DFT results

ωB97M-V//r2SCAN+rVV10 with a CCSD(T) cluster correction predicts that the etch step (*Si)SiHF2 + HF(g) + H2O(g) → *SiH + H2O(g) + SiHF3(g) (HF breaking the last Si-Si back bond, with H2O as the proton's relay) on (111) surface of silicon with one H atop every top-layer Si atom (1.15 nm^2 surface supercell) (remark: not checked against measurements) has a combined adsorption energy of the two reactant molecules before reaction (negative = exothermic) of -0.77 eV, an energy of reaction between the separated reactants and the separated products of -1.46 eV, a ΔE from separated reactants to adsorbed products, prior to desorption of -1.80 eV and a desorption energy of the two gaseous products together of 0.34 eV.
ωB97M-V//r2SCAN+rVV10 with a CCSD(T) cluster correction gives the etch step (*O)SiF3 + HF(g) + NH3(g) → *OH + NH3(g) + SiF4(g) (HF breaking the last Si-O back bond, with NH3 as the proton's relay; once the site has reacted with 2 HF) on amorphous SiO2 with 4.1 OH per nm² (at a site where one Si atom starts bonded to F at 1.56, F at 1.57, F at 1.57, O at 1.60 Å, 1.45 nm² cell) (remark: not checked against measurements; one patch of a glass that a learned potential made; one site of one small amorphous model; the surface is metastable, as it has a lower form) a combined adsorption energy of the two reactant molecules before reaction (negative = exothermic) of -1.16 eV, an energy of reaction between the separated reactants and the separated products of -0.16 eV, a ΔE from separated reactants to adsorbed products, prior to desorption of -1.00 eV and a desorption energy of the two gaseous products together of 0.84 eV.